DFT results

r2SCAN+rVV10 run on amorphous Nb2O5, reaction Nb-O + HBr → Nb-Br + H-O of one molecule with one Nb-O bond, at one 2.01 Å bond picked as typical, with the attacked Nb bonded to 5 O, and the leaving O to 2 Nb at an angle of 141° to the bond, before the molecule comes (remark: a learned potential made the glass) finished: Bader atomic charge Q of the attacked niobium centre = 2.82 e, Bader charge on the leaving O atom = -1.14 e